tetragonal CuMoRu2 (space group I4/mmm, No. 139) by DFT-PBEsol -> elastic-constant Debye temperature T_D 414.0 K
rhombohedral CGaHf2 (space group R3m, No. 160) by PET-OMAD-S (machine-learned potential) -> elastic-constant Debye temperature T_D 351.9 K
rhombohedral FrSe2Y (space group R-3m, No. 166) by DFT-PBEsol -> elastic-constant Debye temperature T_D 202.1 K
hexagonal AlAuHf (space group P6_3/mmc, No. 194) by PET-MAD-S 1.6 (machine-learned potential) -> elastic-constant Debye temperature T_D 295.1 K
orthorhombic tantalum pentoxide (space group Cmmm, No. 65), external pressure of 4.5 GPa by DFT-PBEsol -> elastic-constant Debye temperature T_D 420.3 K
cubic Co2NbTi (space group Fm-3m, No. 225) by DFT-PBEsol -> elastic-constant Debye temperature T_D 318.5 K
rhombohedral La2MgO6Si (space group R-3, No. 148) by DFT-PBEsol (remark: doubtful: two programs disagree under PBEsol) -> elastic-constant Debye temperature T_D 485.1 K
InAl2SbAs2 (space group Cm) by PET-OMat-S (machine-learned potential) -> elastic-constant Debye temperature T_D 286.3 K